Calculated properties

Cu₆₄La₂₃Al₁₃ glass / r²SCAN (remark: a learned potential made the glass) / ρ: 6.969 g/cc / average bond length: 2.901 angstrom / formation energy per atom: -0.155 eV atom⁻¹
(SiO₂)₀.₈₁(B₂O₃)₀.₁₀₁(La₂O₃)₀.₀₈₉ glass / r²SCAN+rVV10 (remark: a learned potential made the glass) / ρ: 2.865 g/cc / elastic modulus (E): 52.3 GPa / average cation coordination number: 4.16 / average bond length: 1.789 angstrom / formation energy per atom: -3.02 eV atom⁻¹
amorphous La63Nb37 oxide / r²SCAN+rVV10 (remark: a learned potential made the glass) / ρ: 5.752 g/cc / elastic modulus (E): 82.2 GPa / average cation coordination number: 6.65 / average bond length: 2.335 angstrom / formation energy per atom: -3.46 eV atom⁻¹
Zr₀.₆₈La₀.₃₂O₁.₄₅₅N₀.₂₅₇ glass / r²SCAN+rVV10 (remark: a learned potential made the glass) / ρ: 5.696 g/cc / elastic modulus (E): 112 GPa / average cation coordination number: 6.30 / average bond length: 2.263 angstrom / formation energy per atom: -3.37 eV atom⁻¹
Ni₅₀Ti₁₇B₃₃ glass / r²SCAN (remark: a learned potential made the glass) / ρ: 6.911 g/cc / ⟨CN⟩: 11.5 / average bond length: 2.394 angstrom / formation energy per atom: -0.339 eV atom⁻¹
Co₇₆Nb₉B₁₅ glass / r²SCAN (remark: a learned potential made the glass) / ρ: 8.536 g/cc / ⟨CN⟩: 12.3 / average bond length: 2.479 angstrom / formation energy per atom: 0.0201 eV atom⁻¹
(SiO₂)₀.₆₉₉(B₂O₃)₀.₁₅₇(Al₂O₃)₀.₀₄₈(ZrO₂)₀.₀₉₆ glass / r²SCAN+rVV10 (remark: a learned potential made the glass) / ρ: 2.466 g/cc / elastic modulus (E): 57.6 GPa / average cation coordination number: 3.90 / average bond length: 1.637 angstrom / formation energy per atom: -2.91 eV atom⁻¹
amorphous Ca68Zr20Fe12 / r²SCAN (remark: a learned potential made the glass) / ρ: 2.451 g/cc / ⟨CN⟩: 12.1 / average bond length: 3.628 angstrom / formation energy per atom: 0.179 eV atom⁻¹
Fe₇₆Co₁₄P₁₀ glass / r²SCAN (remark: a learned potential made the glass) / ρ: 7.516 g/cc / ⟨CN⟩: 12.5 / average bond length: 2.574 angstrom / formation energy per atom: -0.0135 eV atom⁻¹
Fe₅₁Ni₂₉Ta₂₀ glass / r²SCAN (remark: a learned potential made the glass) / ρ: 10.64 g/cc / ⟨CN⟩: 12.4 / average bond length: 2.630 angstrom / formation energy per atom: 0.0581 eV atom⁻¹
Ge₃₃Te₄₉S₁₈ glass / r²SCAN+rVV10 (remark: a learned potential made the glass) / ρ: 4.776 g/cc / elastic modulus (E): 21.0 GPa / ⟨CN⟩: 2.70 / average bond length: 2.549 angstrom / formation energy per atom: -0.0266 eV atom⁻¹
Ge₁₆As₅Se₇₉ glass / r²SCAN+rVV10 (remark: a learned potential made the glass) / ρ: 4.255 g/cc / elastic modulus (E): 13.7 GPa / ⟨CN⟩: 2.37 / average bond length: 2.379 angstrom / formation energy per atom: -0.0738 eV atom⁻¹
(ZrO₂)₀.₆(Bi₂O₃)₀.₁₇₆(TiO₂)₀.₂₂₄ glass / r²SCAN+rVV10 (remark: a learned potential made the glass) / ρ: 6.291 g/cc / elastic modulus (E): 97.4 GPa / average cation coordination number: 5.89 / average bond length: 2.144 angstrom / formation energy per atom: -2.97 eV atom⁻¹
amorphous Al74Zr26 oxide / r²SCAN+rVV10 (remark: a learned potential made the glass) / ρ: 3.955 g/cc / elastic modulus (E): 153 GPa / average cation coordination number: 5.12 / average bond length: 1.919 angstrom / formation energy per atom: -3.34 eV atom⁻¹
Co₈₀Hf₂₀ glass (at.%) / r²SCAN (remark: a learned potential made the glass) / ρ: 10.74 g/cc / ⟨CN⟩: 12.5 / average bond length: 2.632 angstrom / formation energy per atom: -0.0582 eV atom⁻¹
amorphous Cu50Y50 / r²SCAN (remark: a learned potential made the glass) / ρ: 5.807 g/cc / ⟨CN⟩: 11.7 / average bond length: 3.111 angstrom / formation energy per atom: -0.143 eV atom⁻¹
Zr₆₄Fe₂₀Ta₈W₈ glass / r²SCAN (remark: a learned potential made the glass) / ρ: 8.275 g/cc / ⟨CN⟩: 12.4 / average bond length: 3.046 angstrom / formation energy per atom: 0.149 eV atom⁻¹
amorphous Ti90Nb10 oxide / r²SCAN+rVV10 (remark: a learned potential made the glass) / ρ: 3.984 g/cc / elastic modulus (E): 113 GPa / average cation coordination number: 5.56 / average bond length: 1.936 angstrom / formation energy per atom: -3.24 eV atom⁻¹
Si₂₀As₁₅S₆₅ glass / a learned potential / ρ: 2.080 g/cc / number density of atoms: 33.23 atoms/nm³ / ⟨r⟩: 2.561
Si₀.₆₂Ta₀.₃₈O₁.₀₉₅N₀.₇₃ glass / a learned potential / ρ: 4.818 g/cc / number density of atoms: 71.95 atoms/nm³ / average cation coordination number: 4.424
Si₀.₆₄Ca₀.₂₈Mg₀.₀₈O₁.₀₇₄N₀.₃₇₇ glass / r²SCAN+rVV10 (remark: a learned potential made the glass) / ρ: 2.764 g/cc / elastic modulus (E): 97.6 GPa / average cation coordination number: 4.62 / average bond length: 1.976 angstrom / formation energy per atom: -2.58 eV atom⁻¹
(SiO₂)₀.₆₆₇(Al₂O₃)₀.₁₆₇(Y₂O₃)₀.₁₆₇ glass / r²SCAN+rVV10 (remark: a learned potential made the glass) / ρ: 3.291 g/cc / elastic modulus (E): 92.2 GPa / average cation coordination number: 4.73 / average bond length: 1.909 angstrom / formation energy per atom: -3.24 eV atom⁻¹
(HfO₂)₀.₇₆₅(La₂O₃)₀.₂₃₅ glass / r²SCAN+rVV10 (remark: a learned potential made the glass) / ρ: 8.075 g/cc / elastic modulus (E): 109 GPa / average cation coordination number: 6.46 / average bond length: 2.261 angstrom / formation energy per atom: -3.76 eV atom⁻¹
Sb₃₉Se₂₇S₃₄ glass / r²SCAN+rVV10 (remark: a learned potential made the glass) / ρ: 4.633 g/cc / elastic modulus (E): 22.3 GPa / average bond length: 2.563 angstrom / formation energy per atom: -0.193 eV atom⁻¹